- single Zn atom on freestanding pristine monolayer 1T-PtSe2, at the transition state for passing through: r2SCAN+rVV10 magnitude of z relative to the sheet midplane 0.42 Å, Zn Bader charge 0.77 e, Hirshfeld moment on Zn 0.01 μ_B, total spin moment of the cell 0 μ_B, nearest-neighbour Zn–Se distance 2.34 Å, nearest-neighbour Zn–Pt distance 2.35 Å
- single Mo atom on unsupported 1H-phase WSe2 monolayer with a pore left by removing one W and its full shell of six Se, at the transition state for passing through: r2SCAN+rVV10 magnitude of z relative to the sheet midplane 0.33 Å, Mo Bader charge 0.50 e, Hirshfeld moment on Mo 2.31 μ_B, total spin moment of the cell 0 μ_B, nearest-neighbour Mo–W distance 2.96 Å, deformation energy of the sheet 1.77 eV
- one Mo adatom on free-standing monolayer 1H-MoS2 with two S vacancies, one per face at the closest possible separation, under 6% biaxial tensile strain, where it lands: r2SCAN+rVV10 (remark: this method missed its lab check) magnitude of z relative to the sheet midplane 1.27 Å
- one K atom on free-standing monolayer 1H-WS2 with two S vacancies, one in each face and as close as they can be, at the transition state for passing through: r2SCAN+rVV10 magnitude of z relative to the sheet midplane 0.00 Å, K Bader charge 0.54 e, Hirshfeld moment on K 0.03 μ_B, total spin moment of the cell 1 μ_B, nearest-neighbour K–W distance 2.44 Å, nearest-neighbour K–S distance 3.08 Å
- single Y atom on unsupported 1H-phase WS2 monolayer with a pore left by removing one W and its full shell of six S, at the transition state for passing through: r2SCAN+rVV10 magnitude of z relative to the sheet midplane 0.00 Å, Y Bader charge 1.58 e, Hirshfeld moment on Y 0.10 μ_B, total spin moment of the cell 1 μ_B, nearest-neighbour Y–W distance 3.10 Å, deformation energy of the sheet 0.12 eV
- one Ta atom on unsupported monolayer 1H-MoS2 with a 21.8° tilt boundary of pentagon-heptagon pairs, S-S bonded, where it lands: r2SCAN+rVV10 (remark: this method missed its lab check) magnitude of z relative to the sheet midplane 0.00 Å
- one Rh adatom on free-standing monolayer 1H-MoS2 with two S vacancies, one per face at the closest possible separation, under 4% biaxial tensile strain, where it lands: r2SCAN+rVV10 (remark: this method missed its lab check) magnitude of z relative to the sheet midplane 1.53 Å
- one Bi atom on free-standing monolayer h-BN with a divacancy, where it lands: r2SCAN+rVV10 (remark: this method missed its lab check) magnitude of z relative to the sheet midplane 1.38 Å
- one Cu atom on free-standing graphene with a Stone-Wales defect, where it lands: r2SCAN+rVV10 (remark: this method missed its lab check) magnitude of z relative to the sheet midplane 2.14 Å
- one Ru atom on free-standing monolayer 1H-MoSe2 with a vacancy of one Mo and all its six Se neighbours, at the transition state for passing through: r2SCAN+rVV10 magnitude of z relative to the sheet midplane 0.00 Å, Ru Bader charge -0.03 e, Hirshfeld moment on Ru 1.91 μ_B, total spin moment of the cell 0 μ_B, nearest-neighbour Ru–Mo distance 2.51 Å, nearest-neighbour Ru–Se distance 2.78 Å
- one Sb atom on free-standing monolayer 1H-MoS2 with one Mo vacancy, where it lands: r2SCAN+rVV10 (remark: this method missed its lab check) magnitude of z relative to the sheet midplane 2.65 Å
- single Ar atom on freestanding graphene with a pore formed by removing one C₆ ring and replacing the 6 edge atoms with O, in its physisorption well: r2SCAN+rVV10 separation from the middle plane of the host sheet 1.99 Å, radial distance from the surface normal through the defect centre 0.02 Å, Bader charge q on the Ar atom 0.00 e, smallest separation between the guest argon and any oxygen atom of the host sheet 3.44 Å, maximum atomic displacement in the sheet 0.01 Å, M_tot (spin) 0.00 μ_B
- single Ga atom on freestanding 1H-phase WS2 monolayer with two S vacancies on opposite faces at nearest sites, at the transition state for passing through: r2SCAN+rVV10 magnitude of z relative to the sheet midplane 0.97 Å, Ga Bader charge 0.08 e, Hirshfeld moment on Ga 0.05 μ_B, total spin moment of the cell 1 μ_B, nearest-neighbour Ga–W distance 2.42 Å, deformation energy of the sheet 5.21 eV
- one Ti atom on free-standing monolayer 1H-WSe2 with a vacancy of one W and all its six Se neighbours, where it lands: r2SCAN+rVV10 (remark: this method missed its lab check) magnitude of z relative to the sheet midplane 0.51 Å
- single V atom on freestanding pristine monolayer 1T-SnS2, where it lands: r2SCAN+rVV10 (remark: this method missed its lab check) magnitude of z relative to the sheet midplane 2.27 Å
- one In atom on free-standing monolayer 1H-MoTe2 with two Te vacancies, one in each face and as close as they can be, at its deepest site: r2SCAN+rVV10 magnitude of z relative to the sheet midplane 0.00 Å, In Bader charge 0.30 e, Hirshfeld moment on In 0.01 μ_B, total spin moment of the cell 1 μ_B, nearest-neighbour In–Mo distance 2.69 Å
- single Ni atom on freestanding 1H-phase WSe2 monolayer with two Se vacancies on opposite faces at nearest sites, where it lands: r2SCAN+rVV10 (remark: this method missed its lab check) magnitude of z relative to the sheet midplane 1.80 Å
- single Ru adatom on substrate-free graphene with a Stone-Wales defect, where it lands: r2SCAN+rVV10 (remark: this method missed its lab check) magnitude of z relative to the sheet midplane 1.17 Å
- single Bi atom on unsupported 1H-phase WSe2 monolayer with a pore left by removing one W and its full shell of six Se, where it lands: r2SCAN+rVV10 (remark: this method missed its lab check) magnitude of z relative to the sheet midplane 0.00 Å
- Ru adatom on freestanding pristine h-BN monolayer, biaxially stretched by 4%, where it lands: r2SCAN+rVV10 (remark: this method missed its lab check) magnitude of z relative to the sheet midplane 1.73 Å
- one Au atom on free-standing monolayer 1H-MoS2 with Re in place of one Mo, where it lands: r2SCAN+rVV10 (remark: this method missed its lab check) magnitude of z relative to the sheet midplane 3.57 Å
- one Nb atom on free-standing monolayer h-BN with a single B vacancy whose 3 rim atoms are replaced by O, at the transition state for passing through: r2SCAN+rVV10 magnitude of z relative to the sheet midplane 0.08 Å, Nb Bader charge 1.45 e, Hirshfeld moment on Nb 0.80 μ_B, total spin moment of the cell 1 μ_B, nearest-neighbour Nb–O distance 1.93 Å, nearest-neighbour Nb–B distance 2.12 Å
- Au (single atom) / free-standing pristine 1L 1H-MoSe2, where it lands: r2SCAN+rVV10 (remark: this method missed its lab check) magnitude of z relative to the sheet midplane 3.71 Å
- one Hf atom on free-standing pristine monolayer 1H-WSe2, where it lands: r2SCAN+rVV10 (remark: this method missed its lab check) magnitude of z relative to the sheet midplane 3.35 Å